Simulation summary

[GGA-PBE] Pt4Zn3Ga3 (space group No. 10), (001) biaxial strain, ε = +1.6%: density of states within about 0.2 eV of the Fermi energy = 0.371 states/eV per atom, strain energy Es = 4.746 meV/atom, average in-plane stress (tensile positive) = 2.788 GPa
[DFT-LDA] Rh (space group Fm-3m), at 10 GPa: density of states within about 0.2 eV of the Fermi energy = 1.252 states/eV per atom, Fermi-surface average of vF = 6.335 10⁵ m/s
[GGA-PBE] TaW4CN4 (space group No. 187), +3% biaxial strain in (0001), no Poisson relaxation (remark: doubtful: the k-mesh, or the interpolation on it, may be too coarse): density of states within about 0.2 eV of the Fermi energy = 0.427 states/eV per atom
[r2SCAN+D3(BJ)] Ag3Cu3AlSn (space group No. 6): density of states within about 0.2 eV of the Fermi energy = 0.276 states/eV per atom
[GGA-PBE] Pb2ZrNbO6 (space group No. 123), +1.2% uniaxial strain parallel to [100]: density of states within about 0.2 eV of the Fermi energy = 0.398 states/eV per atom
[rSCAN] Li2SnWTe6 (space group R3): density of states within about 0.2 eV of the Fermi energy = 0.436 states/eV per atom
[WC] CoPt2Cu (space group No. 119): density of states within about 0.2 eV of the Fermi energy = 1.024 states/eV per atom, Fermi-surface average of vF = 2.671 10⁵ m/s, DOS spin polarization near EF = -51.79 %, largest local magnetic moment (spin contribution) = 1.819 Bohr magnetons
[r²SCAN] BaTi2SnS6 (space group P4/mmm): density of states within about 0.2 eV of the Fermi energy = 0.204 states/eV per atom
[GGA-PBE] NiPdSi2 (space group No. 11): density of states within about 0.2 eV of the Fermi energy = 0.325 states/eV per atom
[GGA-PBEsol] Cu2NiPbS4 (space group No. 82), +0.8% uniaxial strain parallel to [001]: density of states within about 0.2 eV of the Fermi energy = 0.691 states/eV per atom
[rev-vdW-DF2] ZrMoSiGe (space group No. 47): density of states within about 0.2 eV of the Fermi energy = 0.575 states/eV per atom, Fermi-surface average of vF = 5.281 10⁵ m/s
[DFT-LDA] ReMn5Pt2 (space group No. 123), (001) biaxial strain, ε = -3%: density of states within about 0.2 eV of the Fermi energy = 0.772 states/eV per atom, DOS spin polarization near EF = -9.55 %, largest local magnetic moment (spin contribution) = 2.619 Bohr magnetons
[LDA (VWN)] FeNiB (space group No. 69), under uniaxial strain of +3% in the [001] direction, other dimensions fixed: density of states within about 0.2 eV of the Fermi energy = 0.899 states/eV per atom, DOS spin polarization near EF = -4.41 %, largest local magnetic moment (spin contribution) = 1.438 Bohr magnetons
[r²SCAN] strontium digallide (space group No. 191): density of states within about 0.2 eV of the Fermi energy = 0.384 states/eV per atom, Fermi-surface average of vF = 6.090 10⁵ m/s, GH = 36.57 GPa, VRH-averaged elastic modulus E = 87.39 GPa, elastic constant C11 = 118.7 GPa, elastic constant C12 = 28.45 GPa
[GGA-PBEsol] AuNi4In3 (space group No. 187): density of states within about 0.2 eV of the Fermi energy = 1.067 states/eV per atom, DOS spin polarization near EF = -55.06 %, largest local magnetic moment (spin contribution) = 0.575 Bohr magnetons
[PBE+D3(BJ)] Al4AsPSe3 (space group No. 187): density of states within about 0.2 eV of the Fermi energy = 0.173 states/eV per atom
[BLYP] AlB2-type WB2 (space group P6/mmm): density of states within about 0.2 eV of the Fermi energy = 0.549 states/eV per atom, Fermi-surface average of vF = 6.256 10⁵ m/s, GH = 130.5 GPa, VRH-averaged elastic modulus E = 339.9 GPa, elastic constant C11 = 577.4 GPa, elastic constant C12 = 149.4 GPa
[r²SCAN] Ta3Ga (space group No. 65), constrained to the V3Ga lattice: density of states within about 0.2 eV of the Fermi energy = 0.636 states/eV per atom, Fermi-surface average of vF = 5.978 10⁵ m/s
[DFT-LDA] FeCoPt2 (space group No. 65): density of states within about 0.2 eV of the Fermi energy = 1.002 states/eV per atom, Fermi-surface average of vF = 3.157 10⁵ m/s, DOS spin polarization near EF = -59.38 %, largest local magnetic moment (spin contribution) = 2.952 Bohr magnetons
[GGA-PBEsol] KYNiO3 (space group No. 44), constrained to the KYPdO3 lattice (remark: doubtful): density of states within about 0.2 eV of the Fermi energy = 0.391 states/eV per atom
[r²SCAN] L12 MnPt3 (space group No. 221): density of states within about 0.2 eV of the Fermi energy = 0.716 states/eV per atom, Fermi-surface average of vF = 4.743 10⁵ m/s, DOS spin polarization near EF = 20.93 %, largest local magnetic moment (spin contribution) = 4.044 Bohr magnetons; vs lab value: ordered moment = 3.6 μB (Cu3Au type, for Mn, 77 K, neutron diffraction and magnetization)
[TPSS] ordered W0.25Mo0.75 (space group No. 51): density of states within about 0.2 eV of the Fermi energy = 0.564 states/eV per atom
[GGA-PBEsol] Ta2NbGe3 (space group No. 164): density of states within about 0.2 eV of the Fermi energy = 0.652 states/eV per atom, GH = 67.73 GPa, VRH-averaged elastic modulus E = 178.3 GPa, elastic constant C11 = 252.3 GPa, elastic constant C12 = 91.66 GPa, elastic constant C13 = 141.9 GPa
[GGA-PBEsol] TaVO4 (space group No. 65), constrained to the TaWO4 lattice: density of states within about 0.2 eV of the Fermi energy = 0.546 states/eV per atom, DOS spin polarization near EF = 75.73 %, largest local magnetic moment (spin contribution) = 1.431 Bohr magnetons